low-density non-crystalline InGaZnO4 (mass density 5.24 g/cm³), Zn atom (bonded to 4 O; 2.74 Å from the defect) at an O vacancy holding two H (charge 0; as two H on metals; the missing O was bonded to 1 In, 1 Ga and 1 Zn; nearest metals Ga at 1.7 Å, Zn at 1.8 Å, In at 2.7 Å, Zn at 2.8 Å and In at 3.5 Å) | DFT (r2SCAN) (remark: such values missed their lab check; a learned potential made the glass) | nuclear quadrupole coupling constant C_Q of ⁶⁷Zn 30.3 MHz | asymmetry ηQ of the quadrupole coupling tensor 0.74